Calculated properties

NbMo₄Pt₂Al [P4̄m2], on the lattice of NbMo4Pt2Cu by DFT (r2SCAN) => mean nearest-neighbour distance 2.530 Å, avg. NN distance at the Al site (14 neighbors) 2.876 Å
KPN₂ [Fd3̄m], on the lattice of RbPN2 by hybrid DFT (HSE06) => mean nearest-neighbour distance 1.985 Å, avg. NN distance at the K site (20 neighbors) 3.148 Å